Simulation summary

Task: estimate the optB88-vdW//r2SCAN+rVV10 result for the reaction [C2H3O2]* + CoCp2 → C5H5* + [C2H3O2]Co(C5H5)* (CoCp2 = bis(cyclopentadienyl)cobalt) at a full inhibitor layer of acetic acid (bound by AcOH → C2H3O2* + ½ H2; 6.8 per nm²) on pristine Co(0001) (A = 1.47 nm² per cell) (remark: not checked against measurements; a structure isn't fully relaxed; from a constrained structure, not a true saddle).
Answer: transition-state energy (relative to the separated reactants) 3.33 eV

Task: estimate the transition-state theory on r2SCAN+rVV10 result for the reaction HfCl4 → HfCl4* (between the inhibitors) at a full inhibitor layer of butyltrihydroxysilane (bound by Si(nBu)(OH)3 → SiC4H11O3* + ½ H2; 5.1 per nm²), less one molecule per cell, on bare Ru(0001) (1.57 nm² cell, gas at 10 Pa) (remark: not checked against measurements; from a constrained structure, not a true saddle; the reference layer relaxed to a lower form; the top may be a constrained point on the way into the layer; with estimated vibrations).
Answer: log10 of the net rate per site in s⁻¹, ignoring competing reactions (150 °C) -2.5, log10 of the net rate per site in s⁻¹, ignoring competing reactions (250 °C) -2.1 and log10 of the net rate per site in s⁻¹, ignoring competing reactions (350 °C) -1.8

Task: estimate the transition-state theory on HSE06-D3(BJ)//r2SCAN+rVV10 result for bis(ethylcyclopentadienyl)ruthenium adsorbed on GaN(0001) surface terminated by OH on three quarters of the top Ga and by H2O on the remaining quarter (in-plane cell area 1.05 nm², pressure of the gas 10 Pa) (remark: not checked against measurements; the polar slab has an unscreened field; the slab has a lower form).
Answer: log10 of the equilibrium fractional coverage by the intact molecule, ignoring reactions (250 °C) -6.4

Q: What does transition-state theory on rev-vdW-DF2//r2SCAN+rVV10 give for the reaction MoO2Cl2 → MoO2Cl* + Cl* at a full inhibitor layer of octylphosphonic acid (bound by OctPO3H2 → PC8H18O3* + ½ H2; 5.9 per nm²) on pristine Mo(110) (in-plane cell area 1.54 nm², pressure of the gas 10 Pa) (remark: not checked against measurements; from a constrained structure, not a true saddle; its electronic state is in doubt; the inhibitors move aside, over an unknown barrier; the top may be a constrained point on the way into the layer; with estimated vibrations)?
A: The log10 of the rate constant of the reaction from the adsorbed state in s⁻¹ (400 °C) is -39.5.

Q: What does optB88-vdW//r2SCAN+rVV10 give for the reaction Si3H8 → SiH2(SiH3)* + SiH3* on a-HfO2 with a surface OH coverage of 6.7 per nm² (A = 1.19 nm² per cell) (remark: r2SCAN+rVV10 missed its lab check on barriers; a higher saddle may lie on the way; a lower path may exist; one patch of a glass that a learned potential made; other bonds change too)?
A: The activation barrier (from the adsorbed state) is 1.22 eV and the transition-state energy (relative to the separated reactants) is 0.34 eV.

Task: estimate the rev-vdW-DF2//r2SCAN+rVV10 result for the reaction Si-H* + Ru(tmm)(CO)3 → Si-Ru(CO)3(tmm·H)* (Ru(tmm)(CO)3 = tricarbonyl(trimethylenemethane)ruthenium) on Si(110), with one H on each top Si atom (1.25 nm² cell) (remark: r2SCAN+rVV10 missed its lab check on barriers; from a constrained structure, not a true saddle).
Answer: activation barrier (from the adsorbed state) 1.61 eV and transition-state energy (relative to the separated reactants) 1.25 eV

Q: What does r2SCAN+rVV10 give for the reaction MoF5* + H2 → MoHF4* + HF on amorphous WO3 with 4.1 OH per nm² (a model of tungsten's native oxide), carrying the product of MoF6 → MoF5* + F* (A = 1.46 nm² per cell) (remark: an unconfirmed saddle; one patch of a glass that a learned potential made; the precursor's own reaction is doubtful)?
A: The Bader charge of the reacting Mo atom at the transition state is 2.93 e and the Bader charge of the reacting F atom at the transition state is -0.62 e.

Task: estimate the r2SCAN+rVV10 result for the reaction [C4H9S]* + Ru(tmm)(CO)3 → [C4H9S]Ru(tmm)(CO)2* + CO (Ru(tmm)(CO)3 = tricarbonyl(trimethylenemethane)ruthenium) at a full inhibitor layer of butanethiol (bound by BuSH + OH* → C4H9S* + H2O; 5.7 per nm²), less one molecule per cell, on wurtzite CoO(0001) with 5.7 bridging OH per nm² (a model of native cobalt oxide) (A = 1.40 nm² per cell) (remark: not checked against measurements; from a constrained structure, not a true saddle).
Answer: transition-state energy (relative to the separated reactants) 3.72 eV and activation barrier (from the adsorbed state) 4.22 eV

Task: estimate the transition-state theory on HSE06-D3(BJ)//r2SCAN+rVV10 result for the reaction O-H* + RuCp2 → O-Ru(C5H5)* + CpH (RuCp2 = bis(cyclopentadienyl)ruthenium) on amorphous InGaZnO4 with 6.9 OH per nm² (1.16 nm² cell, gas at 10 Pa) (remark: r2SCAN+rVV10 missed its lab check on sticking probabilities; one patch of a glass that a learned potential made; the product can fall back, so it assumes a further step that takes 1 s; the slab has a lower form; with estimated vibrations).
Answer: log10 of the net rate per site in s⁻¹, ignoring competing reactions (150 °C) -17.0, log10 of the net rate per site in s⁻¹, ignoring competing reactions (250 °C) -12.8, log10 of the net rate per site in s⁻¹, ignoring competing reactions (350 °C) -10.1 and log10 of the net rate per site in s⁻¹, ignoring competing reactions (450 °C) -8.5

Q: What does transition-state theory on optB88-vdW//r2SCAN+rVV10 give for Mo(CO)6 adsorbed on a full inhibitor layer of benzaldehyde (bound by benzaldehyde → benzaldehyde*; 2.2 per nm²) on clean TiN (100) facet (A = 1.78 nm² per cell) (remark: not checked against measurements; its electronic state is in doubt; with estimated vibrations)?
A: The Arrhenius activation energy of molecular desorption (250 °C) is 0.86 eV, the log10 of the rate constant of molecular desorption in s⁻¹ (150 °C) is 8.6, the log10 of the rate constant of molecular desorption in s⁻¹ (250 °C) is 10.6 and the log10 of the rate constant of molecular desorption in s⁻¹ (350 °C) is 11.9.

Q: What does HSE06-D3(BJ)//r2SCAN+rVV10 give for the reaction O-[C4H12NSi]* + HfCl4 → O-HfCl3* + [C4H12NSi]Cl at a full inhibitor layer of bis(dimethylamino)dimethylsilane (bound by SiMe2(NMe2)2 + H* → SiC4H12N* + C2H7N; 1.4 per nm²), less one molecule per cell, on Cu2O(100) with 5.6 bridging OH per nm² (a model of copper's native oxide) (1.43 nm² cell) (remark: not checked against measurements)?
A: The transition-state energy (relative to the separated reactants) is 0.18 eV, the activation barrier (from the adsorbed state) is 2.19 eV, the reaction energy (from the separated reactants to the adsorbed products) is -0.97 eV and the reaction energy (from the separated reactants to the separated products) is -0.32 eV.

Task: estimate the transition-state theory on optB88-vdW//r2SCAN+rVV10 result for the reaction Ru(acac)(CO)2* + H2 → RuH(CO)2* + Hacac on methylated amorphous SiO2 (a model of SiOCH), with 2.8 Si-CH3 and 1.4 OH per nm², carrying the product of O-H* + Ru(acac)2(CO)2 → O-Ru(acac)(CO)2* + Hacac (in-plane cell area 1.45 nm², pressure of the gas 10 Pa) (remark: not checked against measurements; one patch of a glass that a learned potential made; the slab may have a lower form).
Answer: Arrhenius activation energy of the reaction from the adsorbed state (250 °C) 0.80 eV, log10 of the rate constant of the reaction from the adsorbed state in s⁻¹ (250 °C) 5.0, log10 of the reverse rate constant in s⁻¹ (250 °C) 3.1, Arrhenius activation energy of desorption of the gaseous product (250 °C) 1.45 eV, log10 of the rate constant of desorption of the gaseous product in s⁻¹ (250 °C) 4.1 and log10 of the reaction probability per collision (250 °C) -8.2

Task: estimate the optB88-vdW//r2SCAN+rVV10 result for the reaction MoO2Cl2 → MoO2Cl* + Cl* at a full inhibitor layer of (dimethylamino)trimethylsilane (bound by SiMe3(NMe2) → SiC5H14N* + ½ H2; 2.0 per nm²) on pristine Rh(111) (A = 0.99 nm² per cell) (remark: not checked against measurements; its electronic state is in doubt; r2SCAN+rVV10's magnetism here may be an artefact).
Answer: transition-state energy (relative to the separated reactants) -0.78 eV, activation barrier (from the adsorbed state) 0.95 eV and reaction energy (from the separated reactants to the adsorbed products) -2.25 eV

Task: estimate the transition-state theory on HSE06-D3(BJ)//r2SCAN+rVV10 result for the reaction Ru(dmpd)* + H2 → RuH* + Hdmpd on amorphous TiO2 with 4.1 OH per nm², carrying the product of O-H* + Ru(dmpd)2 → O-Ru(dmpd)* + Hdmpd (1.46 nm² cell, gas at 10 Pa) (remark: not checked against measurements; one patch of a glass that a learned potential made; the precursor's own reaction is doubtful; the product can fall back, so it assumes a further step that takes 1 s; with estimated vibrations).
Answer: log10 of the net rate per site in s⁻¹, ignoring competing reactions (150 °C) -7.5, log10 of the net rate per site in s⁻¹, ignoring competing reactions (250 °C) -8.3, log10 of the net rate per site in s⁻¹, ignoring competing reactions (350 °C) -8.8 and log10 of the net rate per site in s⁻¹, ignoring competing reactions (450 °C) -9.3

Q: What does transition-state theory on optB88-vdW//r2SCAN+rVV10 give for H2O adsorbed on a full inhibitor layer of acetylacetone (enol) (bound by Hacac → C5H7O2* + ½ H2; 2.4 per nm²) on pristine Pt(111) (A = 1.67 nm² per cell) (remark: r2SCAN+rVV10 missed its lab check on layers' densities and losses)?
A: The Arrhenius activation energy of molecular desorption (250 °C) is 0.29 eV, the log10 of the rate constant of molecular desorption in s⁻¹ (150 °C) is 12.0, the log10 of the rate constant of molecular desorption in s⁻¹ (250 °C) is 12.7 and the log10 of the rate constant of molecular desorption in s⁻¹ (350 °C) is 13.1.

Task: estimate the transition-state theory on r2SCAN+rVV10 result for the reaction Ru(cymene)(chd) → Ru(cymene)* + chd (Ru(cymene)(chd) = (1,3-cyclohexadiene)(p-cymene)ruthenium) on m-ZrO2(-111) hydroxylated with 4.5 bridging OH nm⁻² (in-plane cell area 1.33 nm², pressure of the gas 10 Pa) (remark: this method missed its lab check on sticking probabilities; a higher saddle may lie on the way; a lower path may exist; an approximate top, which may be no true saddle; crowded by its periodic images; other bonds change too).
Answer: log10 of the net rate per site in s⁻¹, ignoring competing reactions (150 °C) -16.9, log10 of the net rate per site in s⁻¹, ignoring competing reactions (250 °C) -13.8, log10 of the net rate per site in s⁻¹, ignoring competing reactions (350 °C) -11.7 and log10 of the net rate per site in s⁻¹, ignoring competing reactions (450 °C) -10.1